formula	space group	case	functional	theoretical E_LUMO − E_HOMO [eV]
In2AlAs2Sb	P3m1, No. 156	substitutional Mg impurity at the In site (Mg_In) (next to 3 As and 1 Sb), -1.6% biaxial strain in the (0001) plane (indexed on the ordered cell), 12.5% Mg doping	DFT-PBEsol	0.000